Calculations on a pair made of a lutetium atom occupying a hafnium lattice site and a lutetium atom occupying a hafnium lattice site in monoclinic HfO₂ (P2₁/c) (overall spin moment 1 μB when the defect charge is -1, 0 μB when it is -2, metastable arrangement when it is -2) with DD-r²SCAN (remark: one charge is never the lowest (negative U); the pair isn't bound at some charges; such values missed their lab check) yield an Eem for electron capture at q = -1 (vertical, if radiative) of 3.80 eV.

With HISS, we obtain for a pair made of a hydrogen interstitial and an aluminum atom occupying a zirconium lattice site in HfZrO₄ (Pc) (overall spin moment 1 μB when the defect charge is -1, 0 μB when it is -2, metastable arrangement when it is -1) (remark: one charge is never the lowest (negative U); such values missed their lab check) an Eem for electron capture at q = -1 (vertical, if radiative) of 0.86 eV and a vertical photoionization energy for electron emission from charge state -2 of 5.53 eV.

With DFT (r2SCAN), we obtain for a pair made of a hydrogen interstitial and an aluminum atom occupying a silicon lattice site in 4H-SiC (quasi-cubic Si site, spin moment 1 μB in charge state -1 and 0 μB in charge state -2) (remark: one charge is never the lowest (negative U); the pair isn't bound at some charges; such energies were too low in their lab check) an Eem for electron capture at q = -1 (vertical, if radiative) of 0.66 eV, a vertical photoionization energy for electron emission from charge state -2 of 1.95 eV, a photon energy of vertical emission on hole capture at charge -2, if radiative of 0.65 eV and a vertical hole photoionization energy of the defect in charge state -1 of 1.95 eV.